{"formula": "perfect crystal of fcc Cu", "case": "pulled normal to (111) at 0 K with the lateral lattice held and no shear, in its smallest cell, which allows no slip, tension positive", "xc": "RPBE", "normal stress (at 18% strain) [GPa]": 18.4, "normal stress (at 21% strain) [GPa]": 18.8, "normal stress (at 21.75% strain) [GPa]": 18.8, "normal stress (at 22.5% strain) [GPa]": 18.8, "normal stress (at 24% strain) [GPa]": 18.7, "normal stress (at 27% strain) [GPa]": 18.0}
{"formula": "Σ9 (114)[1-10] symmetric tilt grain boundary in bcc Mo", "case": "pulled along its normal at 0 K with the lateral lattice held, 36-site bicrystal 4.5 Å across at its narrowest with boundaries 14 Å apart, 450 eV cutoff, strain counted from the clean bicrystal's length, tension positive", "xc": "DFT (r2SCAN)", "remark": "not fully relaxed", "normal stress (at 12.75% strain) [GPa]": 15.8, "normal stress (at 13.5% strain) [GPa]": 19.1, "normal stress (at 15% strain) [GPa]": 14.6}
{"formula": "Ni substituting for W at the Σ9 (114)[1-10] symmetric tilt grain boundary in bcc W", "case": "one Ni atom per 0.21 nm² of boundary, pulled along its normal at 0 K with the lateral lattice held, 34-site bicrystal 4.5 Å across at its narrowest with boundaries 13 Å apart, strain counted from the clean bicrystal's length, tension positive", "xc": "DFT (PBEsol)", "remark": "not fully relaxed", "normal stress (at 9.75% strain) [GPa]": 21.2, "normal stress (at 10.5% strain) [GPa]": 21.9, "normal stress (at 12% strain) [GPa]": 20.8}
{"formula": "Ga_Al substitutional defect at the Σ5(210)[001] STGB in fcc Al", "case": "one Ga atom per 0.18 nm² of boundary, pulled along its normal at 0 K with the lateral lattice held, 32-site bicrystal 4.0 Å across at its narrowest with boundaries 15 Å apart, strain counted from the clean bicrystal's length, tension positive", "xc": "DFT (r2SCAN)", "remark": "not fully relaxed", "normal stress (at 15% strain) [GPa]": 4.9}